Calculated properties

r2SCAN meta-GGA gives intermetallic NbNiRh$_2$ in #123 a mean imaginary part of the interband dielectric function from 800 to 2500 nm of 32. r2SCAN meta-GGA predicts that LiCu2P2 in I4/mmm has a mean imaginary part of the interband dielectric function from 800 to 2500 nm of 4.2.